Computed values

* barium antimonate (P-31m): r2SCAN meta-GGA κ_lat along the a axis at room temperature from the phonon Boltzmann equation in r2SCAN 10.65 W/m-K, κ_ph(300 K) parallel to b from the Peierls–Boltzmann equation at the r²SCAN level 10.65 W/m-K, κ_L along c at room temperature (r2SCAN-BTE) 3.94 W/m-K, Λ_50 at room temperature (phonon BTE, r2SCAN) 24.9 nm, r2SCAN-BTE orientationally averaged lattice thermal conductivity at room temperature in the isotopically pure limit 8.48 W/m-K, proportion of heat-carrying phonon scattering due to four-phonon interactions in an r2SCAN BTE calculation at room temperature 6.4 %
* B20 osmium monosilicide: r2SCAN meta-GGA κ_lat along the a axis at room temperature from the phonon Boltzmann equation in r2SCAN 18.04 W/m-K, κ_ph(300 K) parallel to b from the Peierls–Boltzmann equation at the r²SCAN level 18.04 W/m-K, κ_L along c at room temperature (r2SCAN-BTE) 18.04 W/m-K, Λ_50 at room temperature (phonon BTE, r2SCAN) 54.4 nm, r2SCAN-BTE orientationally averaged lattice thermal conductivity at room temperature in the isotopically pure limit 18.35 W/m-K, proportion of heat-carrying phonon scattering due to four-phonon interactions in an r2SCAN BTE calculation at room temperature 5.0 %
* La2TiO5 (Cmcm): r2SCAN meta-GGA κ_lat along the a axis at room temperature from the phonon Boltzmann equation in r2SCAN 4.68 W/m-K, κ_ph(300 K) parallel to b from the Peierls–Boltzmann equation at the r²SCAN level 1.76 W/m-K, κ_L along c at room temperature (r2SCAN-BTE) 2.90 W/m-K, Λ_50 at room temperature (phonon BTE, r2SCAN) 10.3 nm, r2SCAN-BTE orientationally averaged lattice thermal conductivity at room temperature in the isotopically pure limit 3.11 W/m-K, proportion of heat-carrying phonon scattering due to four-phonon interactions in an r2SCAN BTE calculation at room temperature 12.5 %
* Ga2Mg2TeS4 (P-3m1): r2SCAN+rVV10 (remark: without scattering by electrons; metallic, and in good metals electrons carry most of the heat; the lattice part leaves out scattering by electrons, so may be too high) κ_lat along the a axis at room temperature from the phonon Boltzmann equation in r2SCAN 8.10 W/m-K, κ_ph(300 K) parallel to b from the Peierls–Boltzmann equation at the r²SCAN level 8.10 W/m-K, κ_L along c at room temperature (r2SCAN-BTE) 1.10 W/m-K, r2SCAN-BTE orientationally averaged lattice thermal conductivity at room temperature in the isotopically pure limit 5.87 W/m-K, lattice thermal conductivity along the most conductive direction at room temperature (dispersion-corrected r2SCAN) 8.1 W/m-K
* AlGaTe3 (Cc): r2SCAN meta-GGA κ_lat along the a axis at room temperature from the phonon Boltzmann equation in r2SCAN 4.29 W/m-K, κ_ph(300 K) parallel to b from the Peierls–Boltzmann equation at the r²SCAN level 3.28 W/m-K, κ_L along c at room temperature (r2SCAN-BTE) 4.95 W/m-K, Λ_50 at room temperature (phonon BTE, r2SCAN) 100.2 nm, r2SCAN-BTE orientationally averaged lattice thermal conductivity at room temperature in the isotopically pure limit 4.22 W/m-K, proportion of heat-carrying phonon scattering due to four-phonon interactions in an r2SCAN BTE calculation at room temperature 9.8 %
* MgZnTeSe (R3m): r2SCAN meta-GGA κ_lat along the a axis at room temperature from the phonon Boltzmann equation in r2SCAN 15.27 W/m-K, κ_ph(300 K) parallel to b from the Peierls–Boltzmann equation at the r²SCAN level 15.27 W/m-K, κ_L along c at room temperature (r2SCAN-BTE) 11.45 W/m-K, Λ_50 at room temperature (phonon BTE, r2SCAN) 99.1 nm, r2SCAN-BTE orientationally averaged lattice thermal conductivity at room temperature in the isotopically pure limit 14.75 W/m-K, proportion of heat-carrying phonon scattering due to four-phonon interactions in an r2SCAN BTE calculation at room temperature 14.8 %
* cadmium thiogermanate (Cc): r2SCAN meta-GGA κ_lat along the a axis at room temperature from the phonon Boltzmann equation in r2SCAN 1.40 W/m-K, κ_ph(300 K) parallel to b from the Peierls–Boltzmann equation at the r²SCAN level 1.05 W/m-K, κ_L along c at room temperature (r2SCAN-BTE) 1.34 W/m-K, Λ_50 at room temperature (phonon BTE, r2SCAN) 79.2 nm, r2SCAN-BTE orientationally averaged lattice thermal conductivity at room temperature in the isotopically pure limit 1.26 W/m-K, proportion of heat-carrying phonon scattering due to four-phonon interactions in an r2SCAN BTE calculation at room temperature 27.2 %
* Y2SrSi3O10 (P-1): r2SCAN meta-GGA κ_lat along the a axis at room temperature from the phonon Boltzmann equation in r2SCAN 3.47 W/m-K, κ_ph(300 K) parallel to b from the Peierls–Boltzmann equation at the r²SCAN level 2.75 W/m-K, κ_L along c at room temperature (r2SCAN-BTE) 2.91 W/m-K, Λ_50 at room temperature (phonon BTE, r2SCAN) 19.6 nm, r2SCAN-BTE orientationally averaged lattice thermal conductivity at room temperature in the isotopically pure limit 3.05 W/m-K, proportion of heat-carrying phonon scattering due to four-phonon interactions in an r2SCAN BTE calculation at room temperature 9.7 %
* SrLi4P2 (R-3m): r2SCAN+rVV10 κ_lat along the a axis at room temperature from the phonon Boltzmann equation in r2SCAN 4.49 W/m-K, κ_ph(300 K) parallel to b from the Peierls–Boltzmann equation at the r²SCAN level 4.49 W/m-K, κ_L along c at room temperature (r2SCAN-BTE) 3.03 W/m-K, Λ_50 at room temperature (phonon BTE, r2SCAN) 25.8 nm, r2SCAN-BTE orientationally averaged lattice thermal conductivity at room temperature in the isotopically pure limit 4.07 W/m-K, proportion of heat-carrying phonon scattering due to four-phonon interactions in an r2SCAN BTE calculation at room temperature 6.3 %
* chalcopyrite lithium gallium telluride: r2SCAN meta-GGA κ_lat along the a axis at room temperature from the phonon Boltzmann equation in r2SCAN 5.76 W/m-K, κ_ph(300 K) parallel to b from the Peierls–Boltzmann equation at the r²SCAN level 5.76 W/m-K, κ_L along c at room temperature (r2SCAN-BTE) 8.18 W/m-K, Λ_50 at room temperature (phonon BTE, r2SCAN) 133.8 nm, r2SCAN-BTE orientationally averaged lattice thermal conductivity at room temperature in the isotopically pure limit 6.78 W/m-K, proportion of heat-carrying phonon scattering due to four-phonon interactions in an r2SCAN BTE calculation at room temperature 19.0 %
* CdBeGe2P4 (I-4): r2SCAN meta-GGA κ_lat along the a axis at room temperature from the phonon Boltzmann equation in r2SCAN 21.45 W/m-K, κ_ph(300 K) parallel to b from the Peierls–Boltzmann equation at the r²SCAN level 21.45 W/m-K, κ_L along c at room temperature (r2SCAN-BTE) 17.59 W/m-K, Λ_50 at room temperature (phonon BTE, r2SCAN) 398.9 nm, r2SCAN-BTE orientationally averaged lattice thermal conductivity at room temperature in the isotopically pure limit 21.83 W/m-K, proportion of heat-carrying phonon scattering due to four-phonon interactions in an r2SCAN BTE calculation at room temperature 6.4 %
* Th2N2S (P-3m1): r2SCAN+rVV10 κ_lat along the a axis at room temperature from the phonon Boltzmann equation in r2SCAN 23.32 W/m-K, κ_ph(300 K) parallel to b from the Peierls–Boltzmann equation at the r²SCAN level 23.32 W/m-K, κ_L along c at room temperature (r2SCAN-BTE) 12.60 W/m-K, Λ_50 at room temperature (phonon BTE, r2SCAN) 84.0 nm, r2SCAN-BTE orientationally averaged lattice thermal conductivity at room temperature in the isotopically pure limit 19.78 W/m-K, proportion of heat-carrying phonon scattering due to four-phonon interactions in an r2SCAN BTE calculation at room temperature 4.2 %